Computed values

## tetragonal Be2SnGeAs4 (#82), +2% biaxial strain in the (001) plane, other dimensions held
RS-DDH results
calculated E_g: 1.14 eV

## tetragonal LuY2Cu (#123), on the lattice of LaY2Cu
HSE results
calculated E_g: 0.00 eV